{"formula": "otherwise hydrogen-terminated Ge(110) surface", "case": "gain peak (mostly the symmetric stretch of H bonded to B and Ge) in the infrared difference spectrum (after less before, reacting groups only, field normal to the surface, 20 cm-1 line width) of the step B2H6(g) → BH3* + BH3(g) (at two bonded surface atoms (bare Ge and bare Ge)), 1.4 nm² per periodic cell", "xc": "r2SCAN+rVV10", "remark": "not checked against measurements; the product may have lower forms", "gain in integrated IR intensity per cell, taken as that of one line of matching height [km/mol]": 2.5}
{"formula": "H-saturated Si(100)-2×1 (two H per dimer, one on each Si)", "case": "gain peak (mostly the antisymmetric B-H stretch of BH2 bonded to B) in the infrared difference spectrum (after less before, reacting groups only, field normal to the surface, 20 cm-1 line width) of the step Si-H* + B2H6 → Si-B2H5* + H2, 1.2 nm² per periodic cell", "xc": "r2SCAN+rVV10", "remark": "not checked against measurements; the product may have lower forms", "gain in integrated IR intensity per cell, taken as that of one line of matching height [km/mol]": 49}
{"formula": "bare Au(111) surface", "case": "gain peak (mostly the umbrella of CH3 bonded to Si) in the infrared difference spectrum (after less before, reacting groups only, field normal to the surface, 20 cm-1 line width) of the step SiMe3(NMe2) → SiMe3* + NMe2*, 1.2 nm² per periodic cell", "xc": "r2SCAN+rVV10", "remark": "not checked against measurements; the real surface's full reconstruction is left out; the product may have lower forms", "gain in integrated IR intensity per cell, taken as that of one line of matching height [km/mol]": 1.2}
{"formula": "amorphous InGaZnO4 surface carrying 6.9 × 10¹⁴ OH/cm²", "case": "gain peak (mostly the bend of OH bonded to Si) in the infrared difference spectrum (after less before, reacting groups only, field normal to the surface, 20 cm-1 line width) of the step O-Si(SiCl3)Cl2* + H2O → O-Si(SiCl3)Cl(OH)* + HCl (earlier: Si2Cl6 binds at O-H and loses Cl as HCl; SiCl3 = trichlorosilyl), 1.2 nm² per periodic cell", "xc": "r2SCAN+rVV10", "remark": "not checked against measurements; one small patch, and a learned potential made the glass; the product may have lower forms", "gain in integrated IR intensity per cell, taken as that of one line of matching height [km/mol]": 41}
{"formula": "hydroxylated monoclinic HfO2(-111), with 2.3 terminal OH and 2.3 bridging OH per nm²", "case": "gain peak (mostly the C-H stretch of CH2 bonded to C and Ga) in the infrared difference spectrum (after less before, reacting groups only, field normal to the surface, 20 cm-1 line width) of the step O-H* + GaEt3 → O-GaEt2* + C2H6, 1.3 nm² cell", "xc": "r2SCAN+rVV10", "remark": "not checked against measurements; the product may have lower forms", "gain in integrated IR intensity per cell, taken as that of one line of matching height [km/mol]": 13}
{"formula": "α-cristobalite SiO2(101) with 4.9 single silanols per nm²", "case": "gain peak (mostly the O-H stretch of hydrogen-bonded OH bonded to Si) in the infrared difference spectrum (after less before, reacting groups only, field normal to the surface, 20 cm-1 line width) of the step Hf-O-H* + Ti(OMe)4 → Hf-O-Ti(OMe)3* + MeOH (earlier: HfCl4 binds at O-H and loses Cl as HCl, then H2O replaces the grafted group's Cl with OH, releasing HCl (three times)), 1.6 nm² cell", "xc": "r2SCAN+rVV10", "remark": "not checked against measurements; the product may have lower forms", "gain in integrated IR intensity per cell, taken as that of one line of matching height [km/mol]": 390}
{"formula": "TiN(111) surface with a complete O layer in place of the next N layer and H on a third of the O atoms", "case": "gain peak (mostly the antisymmetric deformation of CH3 bonded to Si) in the infrared difference spectrum (after less before, reacting groups only, field normal to the surface, 20 cm-1 line width) of the step O-H* + SiMe3(NMe2) → O-SiMe3* + HNMe2, 0.9 nm² per periodic cell", "xc": "r2SCAN+rVV10", "remark": "not checked against measurements; an idealized termination; the product may have lower forms", "gain in integrated IR intensity per cell, taken as that of one line of matching height [km/mol]": 12}